Calculated properties

[DFT (r2SCAN)] V_In near the In0.5Ga0.5As/InP(001) interface, with the In0.5Ga0.5As pseudomorphic, in In0.5Ga0.5As, 2.2 Å from interface 1, bonded to 4 As atoms (remark: one site in one model; a nearby site is lower; a lower state of another sort isn't counted; a broken-symmetry spin state; the same calculation in HSE06 missed its lab check): effective electron correlation energy, U_eff, of the defect in charge state -2 = 0.28 eV
[TASK] Al_Si near the SiO2/Al0.25Ga0.75N polar-face interfaces, a-SiO2/Al0.25Ga0.75N(000-1) N-face, interface 2, 5.7 Å into the a-SiO2, site bonded to 4 O (remark: one site in one model; includes a wider rearrangement of the stack; involves a charge at which the stack's own anions bond to each other; not converged with the cell's size; the same calculation in HSE06 missed its lab check): effective electron correlation energy, U_eff, of the defect in charge state +1 = -0.70 eV
[DFT (r2SCAN)] O vacancy near the interface of nitrided SiO2 on 4H-SiC(11-20), 2-coordinated site (all Si) in amorphous SiO2, 2.6 Å away from interface 1 (remark: one site in one model; its rebonding leaves an atom further out short of a bond; not converged with the cell's size; a charge may be bound only by the small cell; the same calculation in HSE06 missed its lab check): effective electron correlation energy, U_eff, of the defect in charge state +1 = -2.14 eV
[hybrid DFT (HSE06)] an N vacancy near the interface of SiO2 on Si3N4 (model 2), 6.3 Å into the amorphous Si3N4 from interface 2, at a site bonded to 3 Si (remark: one site in one model; its rebonding leaves an atom further out short of a bond; this method missed its lab check): effective electron correlation energy, U_eff, of the defect in charge state +2 = 0.43 eV
[DFT (r2SCAN)] O-vacancy defect near the interface of an amorphous La2O3 film on amorphous SiO2, 4-coordinated site (all La) in amorphous La2O3, 3.1 Å away from interface 1 (remark: one site in one model; a lower structure may be missing; the same calculation in HSE06 missed its lab check): effective electron correlation energy, U_eff, of the defect in charge state +1 = 0.30 eV
[hybrid DFT (HSE06)] V_Al defect in the interface region of Al2O3 on Al0.25Ga0.75N(0001), interface 1: Ga-polar Al0.25Ga0.75N(0001) against Al2O3, site 3.4 Å into Al0.25Ga0.75N with 4 N neighbours (remark: one site in one model; the defect moves or rebonds away from this site; this method missed its lab check): effective electron correlation energy, U_eff, of the defect in charge state +3 = 0.62 eV
[r2SCAN+rVV10] near-interfacial H_i defect in the a-HfO2/single-layer WS2 heterostructure, depth 0.4 Å in 1L-WS2 (from interface 2), 1 O neighbours at q = +1, 1 Hf neighbours at q = -1 (remark: one site in one model; the same calculation in HSE06 missed its lab check): effective electron correlation energy, U_eff, of the defect in charge state 0 = -4.05 eV
[hybrid DFT (HSE06)] interstitial hydrogen near the interface between amorphous Y2O3 and the underlying amorphous SiO2, on the a-Y2O3 side, 3.8 Å from interface 1, bonds: 1 O at charge +2, 3 Y at charge -1 (remark: one site in one model; includes a wider rearrangement of the stack; the H stays a proton, with its electrons on the stack's own atoms; not converged with the cell's size; its depth differs with its charge; this method missed its lab check): effective electron correlation energy, U_eff, of the defect in charge state 0 = -1.78 eV
[TASK] a Si vacancy near the interface of Al2O3 on 4H-SiC(0001), 3.3 Å into the 4H-SiC from interface 1, the Si face, (0001), of 4H-SiC against Al2O3, at a site bonded to 4 C (remark: one site in one model; the defect moves or rebonds away from this site; the same calculation in HSE06 missed its lab check): effective electron correlation energy, U_eff, of the defect in charge state +1 = 0.77 eV, effective electron correlation energy, U_eff, of the defect in charge state 0 = -0.71 eV, effective electron correlation energy, U_eff, of the defect in charge state -1 = 0.71 eV
[HISS] interstitial H near the Si3N4/Al0.25Ga0.75N interfaces on both polar faces, 5.7 Å deep in a-Si3N4 from interface 2 with the (000-1) N face of Al0.25Ga0.75N, coordination 1 N (q = +1), 1 Si (q = -1) (remark: one site in one model; its rebonding leaves an atom further out short of a bond; the defect moves or rebonds away from this site; the H stays a proton, with its electrons on the stack's own atoms; its depth differs with its charge; the same calculation in HSE06 missed its lab check): effective electron correlation energy, U_eff, of the defect in charge state 0 = -4.04 eV
[DFT (r2SCAN)] interstitial H atom near the interface of Al2O3 with In0.5Ga0.5As(110), 8.0 Å into the In0.5Ga0.5As from interface 2, the lower (110) face of In0.5Ga0.5As against Al2O3, bonded to 1 As at charge +1, bonded to 1 Ga at charge -1 (remark: one site in one model; its depth differs with its charge; the same calculation in HSE06 missed its lab check): effective electron correlation energy, U_eff, of the defect in charge state 0 = -0.73 eV
[hybrid DFT (HSE06)] Si on Hf's site near the interface of orthorhombic Hf0.5Zr0.5O2(100) on amorphous SiO2, 6.3 Å into the orthorhombic Hf0.5Zr0.5O2 from interface 1, at a site bonded to 7 O (remark: one site in one model; involves a charge at which the stack's own anions bond to each other; this method missed its lab check): effective electron correlation energy, U_eff, of the defect in charge state +1 = -0.29 eV
[HISS] interstitial oxygen in amorphous indium gallium zinc oxide (In:Ga:Zn = 2:1:2), at a site where it rests at charge 0 as a peroxide ion, with O bonded to Zn at 2.10 Å, In at 2.20 Å, In at 2.23 Å, and O bonded to In at 2.30 Å, In at 2.41 Å, In at 2.44 Å (remark: a learned potential made the glass; not checked against measurements, and a related check on crystals missed; a single hole may be bound too weakly; one site in one model): effective U of the defect = -1.49 eV
[TASK] V_N defect in the interface region of Si3N4 on GaN(1-100), in GaN, 3.4 Å from interface 2, bonded to 4 Ga atoms (remark: one site in one model; the same calculation in HSE06 missed its lab check): effective electron correlation energy, U_eff, of the defect in charge state 0 = 0.11 eV
[DFT (r2SCAN)] Ga_As defect near the interface between Al2O3 and As-terminated GaAs(001), 9.4 Å into the GaAs from interface 2, the lower As-terminated (001) face of GaAs against Al2O3, at a site bonded to 4 Ga (remark: one site in one model; not converged with the cell's size; the same calculation in HSE06 missed its lab check): effective electron correlation energy, U_eff, of the defect in charge state 0 = 0.35 eV, effective electron correlation energy, U_eff, of the defect in charge state -1 = 0.35 eV
[TASK] Si vacancy near the interface of pseudomorphic Si0.5Ge0.5 on Si(001), Δz = 4.8 Å into Si from interface 1, site with coordination 4 (all Si) (remark: one site in one model; the same calculation in HSE06 missed its lab check): effective electron correlation energy, U_eff, of the defect in charge state 0 = 0.53 eV, effective electron correlation energy, U_eff, of the defect in charge state -1 = 0.07 eV
[hybrid DFT (HSE06)] phosphorus vacancy near the interface of Al2O3 with the In-terminated (001) surface of InP, 1.9 Å into the InP from interface 2, the lower cation-terminated (001) face of InP against Al2O3, at a site bonded to 4 In (remark: one site in one model; this method missed its lab check): effective electron correlation energy, U_eff, of the defect in charge state -2 = -0.03 eV
[TASK] O vacancy near the interface of Hf0.5Zr0.5O2/SiO2 on the Si(001) substrate, interface 4 (bottom Si(001) face against a-SiO2), d = 2.6 Å into the SiO2, site bonded to 2 Si atoms (remark: one site in one model; includes a wider rearrangement of the stack; not converged with the cell's size; the same calculation in HSE06 missed its lab check): effective electron correlation energy, U_eff, of the defect in charge state +1 = -1.26 eV
[HISS] As on Ga's site near the interface of HfO2 on GaAs(110), 7.1 Å into the GaAs from interface 2, the lower (110) face of GaAs against HfO2, at a site bonded to 4 As (remark: one site in one model; the same calculation in HSE06 missed its lab check): effective electron correlation energy, U_eff, of the defect in charge state +1 = 0.40 eV, effective electron correlation energy, U_eff, of the defect in charge state 0 = 0.82 eV, effective electron correlation energy, U_eff, of the defect in charge state -1 = -0.21 eV
[HISS] interstitial oxygen in amorphous indium gallium zinc oxide (In:Ga:Zn = 1:1:2), where the defect of charge 0 is a peroxide species, each O coordinated to Ga and Zn, the first at 1.93 and 2.04 Å, the second at 1.89 and 1.97 Å, respectively (remark: a learned potential made the glass; not checked against measurements, and a related check on crystals missed; a single hole may be bound too weakly; one site in one model; includes a lasting rearrangement of the glass): effective U of the defect = -0.93 eV
[DFT (r2SCAN)] V_Al near the Al0.25Ga0.75N/GaN(0001) interface, with the Al0.25Ga0.75N pseudomorphic, 3.5 Å deep in Al0.25Ga0.75N, from interface 2 (N-polar (000-1) GaN against Al0.25Ga0.75N), 4-fold N coordinated (remark: one site in one model; the defect moves or rebonds away from this site; the same calculation in HSE06 missed its lab check): effective electron correlation energy, U_eff, of the defect in charge state +3 = 0.80 eV
[HISS] interstitial O near the interface of amorphous ZrO2 on amorphous Al2O3, 5.1 Å into the amorphous Al2O3 from interface 2, bonded to 2 O at charge +2, bonded to 3 Al at charge -2 (remark: one site in one model; the defect moves or rebonds away from this site; its depth differs with its charge; the same calculation in HSE06 missed its lab check): effective electron correlation energy, U_eff, of the defect in charge state +1 = -0.17 eV, effective electron correlation energy, U_eff, of the defect in charge state 0 = 1.29 eV
[DFT (r2SCAN)] O interstitial near the Si(001) interface with Al2O3, lower Si(001)/Al2O3 interface 2, 1.9 Å into the Si, charge 0 bonded to 2 Si, charge -2 bonded to 2 Si (remark: one site in one model; includes a wider rearrangement of the stack; its rebonding leaves an atom further out short of a bond; not converged with the cell's size; its depth differs with its charge; the same calculation in HSE06 missed its lab check): effective electron correlation energy, U_eff, of the defect in charge state -1 = 0.05 eV
[TASK] O-vacancy defect near the interface of an amorphous HfO2 film on amorphous Al2O3, 3-coordinated site (all Al) in amorphous Al2O3, 4.1 Å away from interface 1 (remark: one site in one model; a nearby site is lower; a lower state of another sort isn't counted; not converged with the cell's size; a lower structure may be missing; the same calculation in HSE06 missed its lab check): effective electron correlation energy, U_eff, of the defect in charge state +1 = -0.07 eV